DFT results

Calculations on orthorhombic Ti₂ZrVSi₄ (space group Pmmm) with DFT-LDA yield a calculated Eg of 0.00 eV.